Computed values

crystal & symmetry & case & theory & result \\
\hline
antiperovskite Yb3SnO & Pm-3m & - & rev-vdW-DF2 & density of states within about 0.4 eV of the Fermi level 0.066 states/eV per atom \\
TiRh₂Pd & #123 & V_Ti×, supercell of 32 atoms & HSE06 & density of states within about 0.4 eV of the Fermi level 0.664 states/eV per atom \\
C11b MoGe₂ & - & - & HSE06 & density of states within about 0.4 eV of the Fermi level 0.116 states/eV per atom \\
ScPtGe & #62 & Pt_Ge×, supercell of 24 atoms & PBEsol & density of states within about 0.4 eV of the Fermi level 0.489 states/eV per atom \\
Al₃N₂P & #119 & - & PBEsol & density of states within about 0.4 eV of the Fermi level 0.052 states/eV per atom \\
Hf₅Si₃ & #193 & Co_Si, on 1 of 12 sublattice sites & PBEsol & density of states within about 0.4 eV of the Fermi level 0.596 states/eV per atom \\
YNiSn & #157 & As_Sn, on 1 of 9 sublattice sites & PBEsol & density of states within about 0.4 eV of the Fermi level 0.421 states/eV per atom \\
NiV₂S₄ & #2 & Ti_V, on 1 of 10 sublattice sites & r²SCAN & density of states within about 0.4 eV of the Fermi level 0.676 states/eV per atom \\
Nb₂N₃ & #62 & - & GAM & density of states within about 0.4 eV of the Fermi level 0.304 states/eV per atom \\
La₃Co₂Sn₇ & #10 & Ni_Co, on 1 of 4 sublattice sites & vdW-DF-cx & density of states within about 0.4 eV of the Fermi level 0.597 states/eV per atom \\
Mo₂Ir₃Co₃ & #187 & Cu_Co, on 1 of 9 sublattice sites & r²SCAN & density of states within about 0.4 eV of the Fermi level 0.581 states/eV per atom; spin polarisation near the Fermi level -5.82 %; net spin moment of the cell 10.59 μB; largest spin moment on one atom 1.631 μB \\
Hf₃Ti₂Ge₃ & #193 & - & PBEsol & density of states within about 0.4 eV of the Fermi level 0.555 states/eV per atom \\
TiW₂Mn & #216 & Fe_Mn, on 1 of 8 sublattice sites & BEEF-vdW & density of states within about 0.4 eV of the Fermi level 0.666 states/eV per atom \\
CdSe & #225 & Bi_Cd, on 1 of 16 sublattice sites & r²SCAN & density of states within about 0.4 eV of the Fermi level 0.091 states/eV per atom \\
Y8C3N & R-3m & - & HSE06 & density of states within about 0.4 eV of the Fermi level 0.492 states/eV per atom \\
Hf₃ZrC₄ & #123 & Ta_Hf (site 1 of 2), on 1 of 12 sublattice sites & r2SCAN+rVV10+SOC & density of states within about 0.4 eV of the Fermi level 0.136 states/eV per atom \\
CrPt₂Au & #123 & Cu_Pt, on 1 of 16 sublattice sites & PBEsol & density of states within about 0.4 eV of the Fermi level 0.809 states/eV per atom; spin polarisation near the Fermi level 77.82 %; net spin moment of the cell 26.26 μB; largest spin moment on one atom 3.061 μB \\
Mg5Ag2Zn & Pbam & - & r²SCAN & density of states within about 0.4 eV of the Fermi level 0.279 states/eV per atom \\
Cu4Sn3Bi & Pmm2 & Pb substituting for Bi, 1 in 4 & HSEsol & density of states within about 0.4 eV of the Fermi level 0.296 states/eV per atom \\
As8Se3 & R-3m & S substituting for Se (6-fold site), 1 in 12 & r2SCAN+D3(BJ) & density of states within about 0.4 eV of the Fermi level 0.102 states/eV per atom \\
Y₄PSe₂S & #10 & As_P, on 1 of 4 sublattice sites & r2SCAN+D3(BJ) & density of states within about 0.4 eV of the Fermi level 0.363 states/eV per atom \\
YNi₄In & #216 & Nᵢ×, supercell of 24 atoms & HSE06 & density of states within about 0.4 eV of the Fermi level 0.461 states/eV per atom \\
Hf₂CrMn₃ & #166 & Re_Mn, on 1 of 12 sublattice sites & PBEsol & density of states within about 0.4 eV of the Fermi level 1.011 states/eV per atom; spin polarisation near the Fermi level 19.93 %; net spin moment of the cell 7.216 μB; largest spin moment on one atom 1.028 μB \\
Sc₃Ag₃InSe₈ & #166 & In_Sc×, supercell of 30 atoms & SCAN+rVV10 & density of states within about 0.4 eV of the Fermi level 0.417 states/eV per atom \\